crystal  space group  case  theory  remark  result
BaCaAl4O8  Pm  -  DFT-PBEsol  -  volume 11.3 A^3/atom
trigonal InSbSSe2  P3m1, no. 156  nanosheet, 2 layers thick  r²SCAN+D3(BJ)  doubtful  ionization energy 4.81 eV
Cu7Zn2  P-62m  -  DFT-PBEsol  -  DOS within ~0.2 eV of E_F 0.291 states/eV per atom; Voigt–Reuss–Hill shear modulus 46.67 GPa; Young's modulus (Voigt–Reuss–Hill average) 127.0 GPa; second-order elastic constant C11 248.3 GPa; second-order elastic constant C12 132.3 GPa; second-order elastic constant C13 85.14 GPa
PdAu4Ag3  -  film, in (100) orientation,, ~10 Å slab cut parallel to {110} of the tetragonal parent structure, with Cd occupying the outermost Ag sites  DFT-PBEsol  -  average distance from each atom to its closest neighbor 2.821 Å; distance between the outermost atomic planes 8.468 Å; separation between a replacement atom and the closest atom in the rest of the thin film 2.860 Å
(010) monoclinic HgSn3SbAs surface  P21/m, no. 11  6.1 Å thin film  DFT-HSE06  -  DOS within ~0.2 eV of E_F 0.322 states/eV per atom
Rh2CoAl  Fm-3m  (110) surface, 6.3 Å film  rMS-RPBEl  -  DOS within ~0.2 eV of E_F 0.613 states/eV per atom; spin polarization near E_F -37.39 %; highest spin magnetic moment among all atomic sites 2.366 μB
Rb2SbF5  Cmcm  Mg substituting for Sb, 1 in 4  DFT-HSE06  -  substitutional energy -1.91 eV
monoclinic Au8Cu4Bi  C2/m, no. 12  neutral Au vacancy defect (Vac_Au) (site 1 of 4), 26-site supercell  DFT-r2SCAN  -  DOS within ~0.4 eV of E_F 0.332 states/eV per atom
Ge2Si3C5  Imm2  -  GFN1-xTB (tight binding)  -  DOS within ~0.4 eV of E_F 0.239 states/eV per atom
Ca8Rh  Fm-3m  (111) surface, 6.4 Å film  DFT-PBEsol  doubtful  DOS within ~0.2 eV of E_F 0.821 states/eV per atom
Fe3NiGa12  Amm2  -  DFT (LDA)  -  DOS within ~0.4 eV of E_F 0.376 states/eV per atom; highest spin magnetic moment among all atomic sites 0.000 μB
tetragonal Ca4GeP  P4/mmm, no. 123  -  TASK  -  DOS within ~0.4 eV of E_F 0.310 states/eV per atom
rhombohedral Ti2Se3  R-3, no. 148  -  DFT-HSE06  doubtful: it includes the strain energy of another functional's geometry  ΔE_f -1.31 eV atom⁻¹
orthorhombic AlB7Sb8  Imm2, no. 44  -  DFT-HSE06  -  hole eff. mass (directional harmonic avg.) 0.253 m0; excess enthalpy over a mechanical mixture of P42/mnm AlSb and P42/mnm BSb 111.0 meV atom⁻¹
half-Heusler TaCoSn  -  P replacing Sn (P_Sn), on 1 of 8 sublattice sites  SevenNet-0 (machine-learned potential)  -  substitutional energy -0.83 eV
triclinic Ag3AuHg4S4  P-1, no. 2  -  DFT-HSE06  doubtful: it includes the strain energy of another functional's geometry  excess enthalpy over a mechanical mixture of C2/m AuHgS and C2/m AgHgS -0.939 meV atom⁻¹
monoclinic Ag5F6  C2/m, no. 12  neutral Ag vacancy defect (Vac_Ag) (site 1 of 3), 33-site supercell  DFT (LDA)  -  DOS within ~0.4 eV of E_F 0.545 states/eV per atom
NaBaAgSnSe4  I-4  (100) surface, 11.1 Å film  DFT-PBEsol  -  ionization energy 5.49 eV
Ta3Ru2Al  P4/mmm  neutral Ru vacancy, 24-atom cell, from the pure elements  r²SCAN+D3(BJ)  -  defect formation enthalpy ΔH_f 2.58 eV
rhombohedral Ag2TeCl6  R-3, no. 148  nanosheet, 2 layers thick  HSE06+D3(BJ)  -  computed electronic band gap 3.54 eV
Ag4Cu3  C2/m  (001) surface, 22.6 Å film  HISS  doubtful: it includes the strain energy of another functional's geometry  specific surface energy 0.94 J/m²
Co2Ni3  C2/m  -  DFT-PBEsol  -  volume 10.4 A^3/atom
triclinic RbMnO2  P-1, no. 2  neutral O vacancy defect (Vac_O) (site 4 of 6), 24-site supercell  DFT-HSE06  not the ground state; doubtful: the run may have ended in a false, metastable or unconverged electronic or spin state  mean outward relaxation of the nearest neighbours around the defect 0.043 Å; maximum change in position of a host atom 0.139 Å
rhombohedral NaTiAlTaO6  R3, no. 146  -  WC  doubtful: it includes the strain energy of another functional's geometry  ΔE_f -2.70 eV atom⁻¹
(100) tetragonal Li2RaSiS4 surface  I-42m, no. 121  13.2 Å thin film  DFT-HSE06  -  computed electronic band gap 3.77 eV
(10-10) trigonal Ca2CdO3 surface  P-3m1, no. 164  11.7 Å thin film  DFT-HSE06  -  computed direct band gap 1.794 eV
Sc3CoAl3Sn2  P31m  In substituting for Al, 1 in 9  MS-PBEl  -  DOS within ~0.4 eV of E_F 0.428 states/eV per atom
cubic LaAuCu4  F-43m, no. 216  Pt replacing Au (Pt_Au), on 1 of 4 sublattice sites  DFT-HSE06  -  substitutional energy -0.36 eV
hexagonal Hg2NCl  P63/mmc, no. 194  -  DFT-PBEsol  -  ΔE_f 0.09 eV atom⁻¹
Tl2PdCl3Br  Amm2  Zn substituting for Tl, 1 in 8  DFT-r2SCAN  -  a 4.131 Å; cell length b 10.48 Å; lattice parameter c 9.997 Å; mean distance between the dopant and its 8 nearest neighbours 3.294 Å; change in average atomic volume -2.924 %
LaRu2Ga3  P6/mmm  Si substituting for Ga, 1 in 18  r²SCAN+SOC  -  DOS within ~0.4 eV of E_F 0.742 states/eV per atom
Sr6N2OF3  C2/m  -  SevenNet-0 (machine-learned potential)  -  Voigt–Reuss–Hill shear modulus 30.13 GPa; Young's modulus (Voigt–Reuss–Hill average) 77.54 GPa; Hill-averaged Poisson ratio 0.287; isotropic aggregate V_P 4.706 km s⁻¹; polycrystalline transverse sound velocity 2.573 km s⁻¹; Θ_D (elastic) 319.8 K